| Compound | Symmetry | System | Method | Remark | Result |
|---|---|---|---|---|---|
| WPt6Ni | P4/mmm | neutral Ni vacancy, 32-atom cell, from the pure elements | HSE06 hybrid DFT | doubtful: it includes the strain energy of another functional's geometry | formation energy 1.31 eV |
| trigonal Cu4Pd7Ti | P-3m1 | (10-10)-oriented surface, 11.1 Å slab | r²SCAN+SOC | doubtful: it includes the strain energy of another functional's geometry | surface formation energy 1.70 J/m^2 |
| monoclinic SnHf3Se8 | P2/m | neutral O interstitial, 24-atom supercell, referenced to the pure elements | N12 | doubtful: it includes the strain energy of another functional's geometry | formation energy -1.92 eV |
| PdTe2 | P-3m1 | - | HSE06 hybrid DFT | - | DOS within ~0.4 eV of EF 0.393 states/eV per atom |
| monoclinic TaHf2Mg3N6 | C2/m | (100)-oriented surface, 13.3 Å slab | r2SCAN meta-GGA | - | surface formation energy 1.34 J/m^2 |
| tetragonal ordered FrNa0.25Li0.75Te | I-42m | - | r2SCAN meta-GGA | - | electron band mass 0.22 m₀ |
| tetragonal Ag3RuSc4 | P4/mmm | (110)-oriented surface, 9.2 Å slab | HSE06 hybrid DFT | - | DOS within ~0.2 eV of EF 0.603 states/eV per atom |
| orthorhombic CdNa2BrCl3 | Amm2 | - | PET-OMAD-S (machine-learned potential) | - | V/N 25.6 Å^3/atom |
| tetragonal Al6Zn2Sr | P4/mmm | Sr-site Eu, 1/4 substitution | DFT (PBEsol) | - | substitutional energy -0.41 eV |
| monoclinic ordered Cd0.5Hg0.5S0.75Te0.25 | Pm | - | HSE06 hybrid DFT | - | calculated widest band gap in the vicinity of the Fermi level 0.421 eV; calculated highest occupied to lowest unoccupied eigenvalue gap 0.421 eV |
| Ag4CuIn3 | P3m1 | neutral Ag vacancy (site 3 of 4), 32-atom cell, from the pure elements | r²SCAN+D3(BJ)-ATM | doubtful: it includes the strain energy of another functional's geometry | formation energy 0.72 eV |
| tetragonal ordered Zr0.875Ti0.125N | P4/mmm | neutral Zr-site vacancy (site 1 of 3), supercell of 32 atoms | r²SCAN+SOC | - | DOS within ~0.4 eV of EF 0.342 states/eV per atom |
| tetragonal Ga2PBi | I-42d | neutral P on the Bi site, 32-atom supercell, referenced to the pure elements | N12 | doubtful: it includes the strain energy of another functional's geometry | formation energy -0.43 eV |
| monoclinic InAuMgCa | C2/m | (110)-oriented surface, 4.1 Å slab | HSE06 hybrid DFT | doubtful | DOS within ~0.2 eV of EF 0.636 states/eV per atom |
| orthorhombic Mo4W3Ta | Pmmm | W-site Re (site 2 of 2), 1/12 substitution | r2SCAN meta-GGA | - | substitutional energy 0.00 eV |
| Sc4Rh2NiGa | R-3m | Hf substituting for Sc (next to 1 Ga, 3 Ni, 4 Rh and 6 Sc), 1 in 16 | r²SCAN+SOC | - | DOS within ~0.4 eV of EF 0.555 states/eV per atom |